DFT results

When a shorted capacitor of tetragonal (P4mm) KNbO3 (001) between VN(001) electrodes (17 cation planes thick, ending in KO, rock-salt VN strained to fit the film, abrupt single-domain model, polarity named as it started) is calculated with RPBE on r²SCAN+rVV10 geometries (remark: the same calculation in HSE06 missed its lab check; the film lost most of its polarization as it relaxed; carriers spilled into the film in r2SCAN+rVV10, so barriers and fields reflect a pinned band edge, not the interface; rough, as the potential in the film isn't linear), the electron barrier (interface that the polarization points away from) is -0.53 eV, the electron barrier (interface that the polarization points toward) is -0.56 eV, the hole barrier (interface that the polarization points away from) is 2.13 eV and the hole barrier (interface that the polarization points toward) is 2.15 eV. We ran RPBE on r²SCAN+rVV10 geometries on a shorted capacitor of wurtzite Al0.67Sc0.33N (0001) between Pt(001) electrodes (8 cation planes thick, ordered alloy with zigzag chains of the rarer cation, fcc Pt strained to fit the film, abrupt single-domain model) (remark: the same calculation in HSE06 missed its lab check; the electrode is strained by up to 5.8%) and found that its electron barrier (interface that the polarization points away from) is 1.61 eV, its electron barrier (interface that the polarization points toward) is 1.80 eV, its hole barrier (interface that the polarization points away from) is 1.23 eV and its hole barrier (interface that the polarization points toward) is 1.05 eV. When a shorted BaTiO$_3$-based FeCAP (P4mm phase, (001) orientation) with Pt(001) electrodes (25 cation planes thick, ending in TiO2, fcc Pt strained to fit the film, abrupt single-domain model) is calculated with RPBE on r²SCAN+rVV10 geometries (remark: the same calculation in HSE06 missed its lab check; carriers spilled into the film in r2SCAN+rVV10, so barriers and fields reflect a pinned band edge, not the interface), the electron barrier (interface that the polarization points away from) is 0.29 eV, the electron barrier (interface that the polarization points toward) is -0.23 eV, the hole barrier (interface that the polarization points away from) is 1.61 eV and the hole barrier (interface that the polarization points toward) is 2.13 eV. When an MFM capacitor at V = 0 (film: Pca21 Hf$_{0.5}$Zr$_{0.5}$O$_2$ (111), both electrodes: WN (0001) with N termination) (t$_{FE}$ = 6 cation layers, ordered alloy, WN (NiAs type) strained to match the FE, single domain, abrupt electrode/FE interfaces, P = 0 for cubic fluorite) is calculated with PBEsol on r²SCAN+rVV10 geometries (remark: the same calculation in HSE06 missed its lab check; an electrode reconstructed), the electron barrier (interface that the polarization points away from) is 1.50 eV, the electron barrier (interface that the polarization points toward) is 2.05 eV, the hole barrier (interface that the polarization points away from) is 2.52 eV and the hole barrier (interface that the polarization points toward) is 1.97 eV. We ran PBEsol with a finer k-mesh on r²SCAN+rVV10 geometries on a ferroelectric Pca2_1 Hf$_{0.5}$Zr$_{0.5}$O$_2$(001) film sandwiched between Mo(110) electrodes under short-circuit conditions (8 cation planes thick, ordered alloy, bcc Mo strained to fit the film, abrupt single-domain model, polarization counted from cubic fluorite, with W in place of all the outermost cations and 1 O added for each outermost cation at its top interface, polarized toward the top interface) (remark: the same calculation in HSE06 missed its lab check) and found that its electron barrier (interface that the polarization points away from) is 1.42 eV, its electron barrier (interface that the polarization points toward) is 1.16 eV, its hole barrier (interface that the polarization points away from) is 2.62 eV and its hole barrier (interface that the polarization points toward) is 2.89 eV. We ran PBEsol on r²SCAN+rVV10 geometries on a ferroelectric Pca2_1 Hf$_{0.5}$Zr$_{0.5}$O$_2$(111) film sandwiched between Ru(0001) electrodes under short-circuit conditions (6 cation planes thick, ordered alloy, hcp Ru strained to fit the film, abrupt single-domain model, polarization counted from cubic fluorite, with 1 O added for each outermost cation at its top interface, polarized toward the top interface) (remark: the same calculation in HSE06 missed its lab check) and found that its electron barrier (interface that the polarization points away from) is 1.62 eV, its electron barrier (interface that the polarization points toward) is 2.28 eV, its hole barrier (interface that the polarization points away from) is 2.41 eV and its hole barrier (interface that the polarization points toward) is 1.75 eV. When tetragonal (P4mm) PbTiO$_3$(001) sandwiched between SrO-terminated SrIrO$_3$(001) electrodes under short-circuit conditions (thickness 17 cation planes, terminated by TiO$_2$, SrIrO$_3$ in the cubic perovskite structure strained to match the ferroelectric, abrupt junctions, single-domain state) is calculated with PBEsol on r²SCAN+rVV10 geometries (remark: the same calculation in HSE06 missed its lab check; carriers spilled into the film in r2SCAN+rVV10, so barriers and fields reflect a pinned band edge, not the interface), the electron barrier (interface that the polarization points away from) is 1.06 eV, the electron barrier (interface that the polarization points toward) is -0.19 eV, the hole barrier (interface that the polarization points away from) is 0.55 eV and the hole barrier (interface that the polarization points toward) is 1.80 eV. When tetragonal (P4mm) KNbO$_3$(001) sandwiched between SrO-terminated SrRuO$_3$(001) electrodes under short-circuit conditions (thickness 17 cation planes, terminated by NbO$_2$, SrRuO$_3$ in the cubic perovskite structure strained to match the ferroelectric, abrupt junctions, single-domain state) is calculated with spin-polarized r²SCAN+rVV10 on geometries relaxed without spin (remark: the same calculation in HSE06 missed its lab check; carriers spilled into the film in r2SCAN+rVV10, so barriers and fields reflect a pinned band edge, not the interface), the electron barrier (interface that the polarization points away from) is 0.03 eV, the electron barrier (interface that the polarization points toward) is -0.46 eV, the hole barrier (interface that the polarization points away from) is 1.94 eV and the hole barrier (interface that the polarization points toward) is 2.43 eV. We ran HSE06 band edges on the r²SCAN+rVV10 line-up on the Mo(110)/HfO$_2$(100)/Mo(110) heterostructure in short circuit with HfO$_2$ in the P42/nmc phase (8 cation planes thick, clamped to the polar phase's lattice, pseudocubic indices, fourfold axis in the plane along the polar phase's long axis, bcc Mo strained to fit the film, abrupt single-domain model) (remark: this method missed its lab check) and found that its electron barrier (mean of both interfaces) is 1.84 eV and its hole barrier (mean of both interfaces) is 4.30 eV. We ran LDA on r²SCAN+rVV10 geometries on an MFM capacitor at V = 0 (film: Pca21 HfO$_2$ (001), both electrodes: WN (0001) with W termination) (thickness 8 cation planes, NiAs-structured WN strained in plane to the ferroelectric, atomically sharp interfaces, monodomain, polarization with respect to the cubic fluorite phase) (remark: the same calculation in HSE06 missed its lab check; the electrode is strained by up to 6.7%) and found that its electron barrier (interface that the polarization points away from) is 1.32 eV, its electron barrier (interface that the polarization points toward) is 1.70 eV, its hole barrier (interface that the polarization points away from) is 2.99 eV and its hole barrier (interface that the polarization points toward) is 2.61 eV. When WZ GaN(0001) between (0001)-oriented rhenium plates with no voltage across them (8 cation planes thick, hcp Re strained to fit the film, abrupt single-domain model) is calculated with HSE06 band edges on the r²SCAN+rVV10 line-up (remark: this method missed its lab check; in GaN, electron barriers came out too high and hole barriers too low), the electron barrier (interface that the polarization points away from) is 0.69 eV, the electron barrier (interface that the polarization points toward) is 1.61 eV, the hole barrier (interface that the polarization points away from) is 2.54 eV and the hole barrier (interface that the polarization points toward) is 1.63 eV. When a shorted capacitor of polar (Pca21) Hf0.5Zr0.5O2 (001) between W(110) electrodes (8 cation planes thick, ordered alloy, bcc W strained to fit the film, abrupt single-domain model, polarization counted from cubic fluorite, with Ti in place of all the outermost cations at its top interface, polarized toward the top interface) is calculated with TASK on r²SCAN+rVV10 geometries (remark: the same calculation in HSE06 missed its lab check), the electron barrier (interface that the polarization points away from) is 2.02 eV, the electron barrier (interface that the polarization points toward) is 2.41 eV, the hole barrier (interface that the polarization points away from) is 3.33 eV and the hole barrier (interface that the polarization points toward) is 2.94 eV. We ran RPBE on r²SCAN+rVV10 geometries on a slab of hexagonal wurtzite GaN(0001) in contact on both sides with the Ti-terminated surface of short-circuited TiB$_2$(0001) electrodes (film thickness 8 cation planes, AlB$_2$-structured TiB$_2$ strained in-plane to match the film, atomically sharp interfaces, single-domain state) (remark: the same calculation in HSE06 missed its lab check; the electrode is strained by up to 5.2%; carriers spilled into the film in r2SCAN+rVV10, so barriers and fields reflect a pinned band edge, not the interface; in GaN, electron barriers came out too high and hole barriers too low) and found that its electron barrier (interface that the polarization points away from) is -0.14 eV, its electron barrier (interface that the polarization points toward) is 0.76 eV, its hole barrier (interface that the polarization points away from) is 2.14 eV and its hole barrier (interface that the polarization points toward) is 1.24 eV. We ran r²SCAN+rVV10 on a shorted capacitor of wurtzite AlN (0001) between Pt(111) electrodes (8 cation planes thick, fcc Pt strained to fit the film, abrupt single-domain model) (remark: the same calculation in HSE06 missed its lab check; an electrode reconstructed) and found that its electron barrier (interface that the polarization points away from) is 3.48 eV, its electron barrier (interface that the polarization points toward) is 3.47 eV, its hole barrier (interface that the polarization points away from) is 1.44 eV and its hole barrier (interface that the polarization points toward) is 1.45 eV. When a shorted BaTiO$_3$-based FeCAP (P4mm phase, (001) orientation) with Ag(001) electrodes (17 cation planes thick, ending in TiO2, fcc Ag strained to fit the film, abrupt single-domain model) is calculated with HSE06 band edges on the r²SCAN+rVV10 line-up (remark: this method missed its lab check; sensitive to the k-mesh; sensitive to spin; carriers spilled into the film in r2SCAN+rVV10, so barriers and fields reflect a pinned band edge, not the interface), the electron barrier (interface that the polarization points away from) is 0.20 eV, the electron barrier (interface that the polarization points toward) is 0.15 eV, the hole barrier (interface that the polarization points away from) is 3.10 eV and the hole barrier (interface that the polarization points toward) is 3.15 eV. We ran TASK on r²SCAN+rVV10 geometries on a shorted capacitor of polar (Pca21) Hf0.5Zr0.5O2 (001) between Al(110) electrodes (8 cation planes thick, ordered alloy, fcc Al strained to fit the film, abrupt single-domain model, polarization counted from cubic fluorite) (remark: the same calculation in HSE06 missed its lab check; the electrode is strained by up to 6.9%; an electrode reconstructed) and found that its electron barrier (interface that the polarization points away from) is 1.24 eV, its electron barrier (interface that the polarization points toward) is 1.58 eV, its hole barrier (interface that the polarization points away from) is 4.11 eV and its hole barrier (interface that the polarization points toward) is 3.78 eV. We ran r²SCAN+rVV10 on the short-circuited NiSi$_2$(111)/wz-Al$_{0.75}$Sc$_{0.25}$N(0001)/NiSi$_2$(111) heterostructure with each electrode terminated by its Si plane (8 cation planes thick, ordered alloy with zigzag chains of the rarer cation, fluorite-type NiSi2 strained to fit the film, abrupt single-domain model) (remark: the same calculation in HSE06 missed its lab check) and found that its electron barrier (interface that the polarization points away from) is 2.18 eV, its electron barrier (interface that the polarization points toward) is 2.10 eV, its hole barrier (interface that the polarization points away from) is 1.87 eV and its hole barrier (interface that the polarization points toward) is 1.95 eV. When a shorted capacitor of tetragonal (P4mm) BaTiO3 (001) between TiN(001) electrodes (17 cation planes thick, ending in BaO, rock-salt TiN strained to fit the film, abrupt single-domain model) is calculated with HSE06 band edges on the r²SCAN+rVV10 line-up (remark: this method missed its lab check; the electrode is strained by up to 6.1%; carriers spilled into the film in r2SCAN+rVV10, so barriers and fields reflect a pinned band edge, not the interface), the electron barrier (interface that the polarization points away from) is -0.07 eV, the electron barrier (interface that the polarization points toward) is 0.40 eV, the hole barrier (interface that the polarization points away from) is 3.41 eV and the hole barrier (interface that the polarization points toward) is 2.94 eV. When a shorted KNbO$_3$-based FeCAP (P4mm phase, (001) orientation) with Pt(001) electrodes (17 cation planes thick, ending in NbO2, fcc Pt strained to fit the film, abrupt single-domain model) is calculated with spin-polarized r²SCAN+rVV10 on geometries relaxed without spin (remark: the same calculation in HSE06 missed its lab check; sensitive to the k-mesh; carriers spilled into the film in r2SCAN+rVV10, so barriers and fields reflect a pinned band edge, not the interface), the electron barrier (interface that the polarization points away from) is 0.06 eV, the electron barrier (interface that the polarization points toward) is -0.48 eV, the hole barrier (interface that the polarization points away from) is 1.92 eV and the hole barrier (interface that the polarization points toward) is 2.46 eV. When a shorted capacitor of wurtzite Al0.67Sc0.33N (0001) between N-ended NbN(111) electrodes (8 cation planes thick, ordered alloy with zigzag chains of the rarer cation, rock-salt NbN strained to fit the film, abrupt single-domain model) is calculated with PBEsol on r²SCAN+rVV10 geometries (remark: the same calculation in HSE06 missed its lab check; the electrode is strained by up to 5.0%; an electrode reconstructed), the electron barrier (interface that the polarization points away from) is 1.39 eV, the electron barrier (interface that the polarization points toward) is 1.28 eV, the hole barrier (interface that the polarization points away from) is 1.45 eV and the hole barrier (interface that the polarization points toward) is 1.57 eV. We ran RPBE on r²SCAN+rVV10 geometries on a short-circuited IrAl(110)/ZrO$_2$(001)/IrAl(110) capacitor with a ferroelectric Pca2_1 film (thickness 8 cation planes, CsCl-structured IrAl strained in plane to the ferroelectric, atomically sharp interfaces, monodomain, polarization with respect to the cubic fluorite phase) (remark: the same calculation in HSE06 missed its lab check; sensitive to the k-mesh) and found that its electron barrier (interface that the polarization points away from) is 1.71 eV, its electron barrier (interface that the polarization points toward) is 1.83 eV, its hole barrier (interface that the polarization points away from) is 2.25 eV and its hole barrier (interface that the polarization points toward) is 2.13 eV. We ran LDA on r²SCAN+rVV10 geometries on a shorted capacitor of polar (Pca21) Hf0.5Zr0.5O2 (001) between Ir(001) electrodes (8 cation planes thick, ordered alloy, fcc Ir strained to fit the film, abrupt single-domain model, polarization counted from cubic fluorite) (remark: the same calculation in HSE06 missed its lab check; the electrode is strained by up to 7.4%; an electrode reconstructed) and found that its electron barrier (interface that the polarization points away from) is 1.92 eV, its electron barrier (interface that the polarization points toward) is 2.35 eV, its hole barrier (interface that the polarization points away from) is 2.06 eV and its hole barrier (interface that the polarization points toward) is 1.64 eV. We ran PBEsol with a finer k-mesh on r²SCAN+rVV10 geometries on WZ GaN(0001) between (0001)-oriented hafnium plates with no voltage across them (8 cation planes thick, hcp Hf strained to fit the film, single domain) (remark: the same calculation in HSE06 missed its lab check; an interface reacted; a band edge may be pinned at the Fermi level; in GaN, electron barriers came out too high and hole barriers too low) and found that its electron barrier (interface that the polarization points away from) is 0.31 eV, its electron barrier (interface that the polarization points toward) is 1.43 eV, its hole barrier (interface that the polarization points away from) is 1.58 eV and its hole barrier (interface that the polarization points toward) is 0.46 eV. When a shorted PbTiO$_3$-based FeCAP (P4mm phase, (001) orientation) with Pd(001) electrodes (16 cation planes thick, ending in TiO2 below and PbO above, fcc Pd strained to fit the film, abrupt single-domain model, polarized toward the top interface) is calculated with PBEsol with a finer k-mesh on r²SCAN+rVV10 geometries (remark: the same calculation in HSE06 missed its lab check), the electron barrier (interface that the polarization points away from) is 0.95 eV, the electron barrier (interface that the polarization points toward) is 0.50 eV, the hole barrier (interface that the polarization points away from) is 0.72 eV and the hole barrier (interface that the polarization points toward) is 1.18 eV.